Simulation summary

* BiCr2GeO8 (Cmmm, orthorhombic): DFT (r2SCAN) mean spins with what they induce (Cr) 2.5 μB
* hauerite (MnS2) (Pa-3, cubic): DFT (r2SCAN) mean spins with what they induce (Mn) 4.85 μB